According to detailed balance with unit sticking on optB88-vdW//rev-vdW-DF2, adsorbed C2H2 on Al-terminated Ni2Al3(10-11) (remark: the same calculation in rev-vdW-DF2 missed its lab check on binding energies) has a log10 of the desorption rate constant in s⁻¹ (200 °C) of -13.9, a log10 of the desorption rate constant in s⁻¹ (300 °C) of -8.5 and a log10 of the desorption rate constant in s⁻¹ (400 °C) of -4.7.